Simulation summary

[the study of doping limits (r2SCAN, against HSE06's band edges)] orthorhombic N3NaSi2 in Cmc21: n-type doping limit below the conduction band minimum = 1.62 eV, p-type Fermi level limit above E_v = -0.19 eV
[the study of doping limits (r2SCAN+rVV10, against HSE06's band edges)] cubic GeSc2Te4 in Fd-3m: n-type doping limit below the conduction band minimum = 0.94 eV, p-type Fermi level limit above E_v = -0.58 eV
[the study of doping limits (r2SCAN+rVV10, against HSE06's band edges)] trigonal MgP2Zn2 in P-3m1: n-type doping limit below the conduction band minimum = 0.20 eV, p-type Fermi level limit above E_v = -0.45 eV
[the study of doping limits (r2SCAN, against HSE06's band edges)] Cu2ZnSnS4 in I-4: n-type doping limit below the conduction band minimum = 0.47 eV, p-type Fermi level limit above E_v = 0.21 eV, doping limit (lesser of n-type and p-type) = 0.21 eV
[the study of doping limits (r2SCAN, against HSE06's band edges)] BaGa2As2 in P21/c: n-type doping limit below the conduction band minimum = 0.216 eV, p-type Fermi level limit above E_v = -0.44 eV
[the study of doping limits (r2SCAN+rVV10, against HSE06's band edges)] rhombohedral Cd2P2Se6 in R-3: n-type doping limit below the conduction band minimum = 0.56 eV, p-type Fermi level limit above E_v = -0.03 eV
[the study of doping limits (r2SCAN, against HSE06's band edges)] chalcopyrite InAlAs2 in I-42d: n-type doping limit below the conduction band minimum = -0.53 eV, p-type Fermi level limit above E_v = -0.34 eV
[the study of doping limits (r2SCAN, against HSE06's band edges)] orthorhombic Ag2BaS4Si in I222: n-type doping limit below the conduction band minimum = 1.38 eV, p-type Fermi level limit above E_v = -0.95 eV, doping limit (lesser of n-type and p-type) = -0.95 eV
[the study of doping limits (r2SCAN, against HSE06's band edges)] orthorhombic CCa4N4 in Pnma: n-type doping limit below the conduction band minimum = 0.04 eV, p-type Fermi level limit above E_v = 0.51 eV
[the study of doping limits (r2SCAN+rVV10, against HSE06's band edges)] Zn2SnSiP4 in I-4: n-type doping limit below the conduction band minimum = 0.36 eV, p-type Fermi level limit above E_v = 0.05 eV, higher of the two doping limits, each measured into the gap from its band edge = 0.36 eV
[the study of doping limits (r2SCAN, against HSE06's band edges)] wurtzite-derived N2SiZn: n-type doping limit below the conduction band minimum = 0.75 eV, p-type Fermi level limit above E_v = 1.45 eV, higher of the two doping limits, each measured into the gap from its band edge = 1.45 eV
[the study of doping limits (r2SCAN, against HSE06's band edges)] Nowotny–Juza AsLiMg: n-type doping limit below the conduction band minimum = -0.079 eV, p-type Fermi level limit above E_v = 0.16 eV
[the study of doping limits (r2SCAN, against HSE06's band edges)] roquesite (CuInS2): n-type doping limit below the conduction band minimum = -0.259 eV, p-type Fermi level limit above E_v = -0.15 eV
[the study of doping limits (r2SCAN, against HSE06's band edges)] stannite CuZn2InS4 in I-42m: n-type doping limit below the conduction band minimum = 0.43 eV, p-type Fermi level limit above E_v = 0.43 eV
[the study of doping limits (r2SCAN, against HSE06's band edges)] trigonal CHf2N4 in P-3m1: n-type doping limit below the conduction band minimum = 0.564 eV, p-type Fermi level limit above E_v = 0.70 eV
[the study of doping limits (r2SCAN+rVV10, against HSE06's band edges)] orthorhombic Li2SnTe4Tl2 in Fmm2: n-type doping limit below the conduction band minimum = 0.66 eV